Y2Zr2O5Se2 [I4/mmm]
functional: DFT-HSE06
calculated band gap: 2.69 eV

monoclinic Ni2Rh3Pt4 [#12]
functional: DFT-r2SCAN
elastic constant (C44): 137 GPa
elastic constant (C55): 96.1 GPa
elastic constant (C66): 132 GPa
elastic constant (C15): 22.3 GPa
elastic constant (C25): 8.0 GPa
elastic constant (C35): -23.6 GPa

tetragonal Sc2MgRuC [#123]
functional: DFT-r2SCAN
bulk modulus: 126 GPa

monoclinic Na3La2YS6 [#12]
functional: DFT-HSE06
calculated band gap: 3.36 eV

tetragonal ordered FeRh2Ga0.5Al0.5 [#123]
functional: DFT-r2SCAN
electrons per atom (filled shells, Fe 3d): 6.4
band centre from the Fermi level (filled shells, Fe 3d): -4.39 eV
electrons per atom (filled shells, Rh 4d): 8.4
band centre from the Fermi level (filled shells, Rh 4d): -3.47 eV
electrons per atom (filled shells, Ga 4s): 1.2
band centre from the Fermi level (filled shells, Ga 4s): -8.01 eV

cubic CmAs [#225]
functional: r2SCAN+rVV10
elastic constant (C11): 191 GPa
elastic constant (C12): 19.9 GPa
elastic constant (C44): 37.3 GPa

triclinic C22H16Cl4CuS18 [#2]
functional: r2SCAN+rVV10 shifted to the HSE06 gap
refractive index at 589 nm (nearly perpendicular to the ab plane): 1.42
refractive index at 589 nm (at 35° from b): 1.82
refractive index at 589 nm (at 14° from a): 2.68

triclinic C6H5K2NaO7 [#2]
functional: r2SCAN+rVV10
hole mass (at 19° from a): 3.5 m_e
hole mass (at 6° from [10−1]): 9.0 m_e

trigonal KNaPuCl6 [#163]
functional: r2SCAN+U
quadrupole coupling size (Na): 0.462 MHz
highest NQR line (Na): 0.241 MHz
field gradient Vzz (Cl): 5.94 ×10²¹ V/m²
field gradient's asymmetry (Cl): 0.37
quadrupole coupling size (Cl): 11.7 MHz
highest NQR line (Cl): 6.00 MHz

tetragonal WRh6Sb [#123]
functional: DFT-r2SCAN
bulk modulus: 255 GPa

tetragonal PtAgIn4 [#123]
functional: DFT-r2SCAN
wavelength (dip in reflectance): 600 nm
reflectance (dip in reflectance): 59 %

tetragonal Ca5In2As [#140]
functional: DFT-r2SCAN
plasma frequency: 2.17 eV
rms Fermi velocity: 3.49 ×10⁵ m/s
resistivity times mean free path: 43.2 ×10⁻¹⁶ Ω m²
lowest plasma frequency: 0.55 eV
highest plasma frequency: 2.63 eV
resistivity times mean free path along best axis: 30.5 ×10⁻¹⁶ Ω m²

tetragonal CaCu9Sn2 [#127]
functional: DFT-r2SCAN
nearest neighbours (Cu–Cu): 2.40 Å
nearest neighbours (Cu–Sn): 2.66 Å
nearest neighbours (Ca–Cu): 3.09 Å

tetragonal LaY2Al2 [#127]
functional: DFT-r2SCAN
bulk modulus: 53 GPa

rhombohedral Y3Fe7Ga2 [#166]
functional: DFT-r2SCAN
mean Bader basin volume (Y): 15.3 Å³
mean Bader basin volume (Fe): 16.4 Å³
mean Bader basin volume (Ga): 16.7 Å³

rhombohedral Sc2Au4ZnAl [#166]
functional: DFT-r2SCAN
interband ε2 (0.5 eV): 71
interband ε2 (0.75 eV): 46
interband ε2 (1 eV): 36
interband ε2 (1.25 eV): 23
interband ε2 (1.5 eV): 15
interband ε2 (2 eV): 7.8

orthorhombic Sc3Zr3In2 [#47]
functional: DFT-r2SCAN
plasma frequency: 2.16 eV
rms Fermi velocity: 2.38 ×10⁵ m/s
resistivity times mean free path: 27.5 ×10⁻¹⁶ Ω m²
lowest plasma frequency: 1.69 eV
highest plasma frequency: 2.41 eV
resistivity times mean free path along best axis: 21.9 ×10⁻¹⁶ Ω m²

BaPd3Sb2 [C2/m]
functional: DFT-r2SCAN
resistivity times mean free path along worst axis: 51.6 ×10⁻¹⁶ Ω m²

monoclinic Hg4I [#12]
functional: r2SCAN+rVV10
nearest neighbours (Hg–Hg): 2.82 Å
nearest neighbours (Hg–I): 3.08 Å

Sr3Cr2NbO9 [P-3m1]
functional: DFT-r2SCAN
mean spins with what they induce (Cr): 2.42 μB

monoclinic CaRuF5 [#14]
functional: DFT-r2SCAN
field gradient Vzz (Ca): -1.96 ×10²¹ V/m²
field gradient's asymmetry (Ca): 0.38
quadrupole coupling size (Ca): 1.93 MHz
highest NQR line (Ca): 0.408 MHz
field gradient Vzz (Ru): -18.7 ×10²¹ V/m²
field gradient's asymmetry (Ru): 0.11

orthorhombic ordered K2ZnSn0.5Ge0.5 [#38]
functional: DFT-r2SCAN
energy above hull: 0.0 meV/atom
cohesive energy: 1.92 eV/atom
density: 2.98 g/cm³
formation energy with spin-orbit coupling: -0.231 eV/atom

monoclinic BaSrGeSe4 [#11]
functional: r2SCAN+rVV10
nearest neighbours (Ge–Se): 2.34 Å
nearest neighbours (Sr–Se): 3.13 Å
nearest neighbours (Ba–Se): 3.26 Å

Ti4C2ON [R-3m]
functional: DFT-r2SCAN
bulk modulus: 257 GPa